Simulation summary

1. TaPd2Ga [P4/mmm]: DFT-PBEsol theoretical band gap 0.00 eV
2. K1 Rb1 S1 [P6_3/mmc]: DFT (LDA) volume 28.2 Å³/atom
3. wurtzite beryllium sulfide, at 3 GPa: TPSS theoretical band gap 3.75 eV; vs lab value: BeS (F-43m) at ambient pressure: band gap = 5.5 eV
4. Ba3 Bi4 O9 [R32]: DFT-HSE06 theoretical band gap 2.28 eV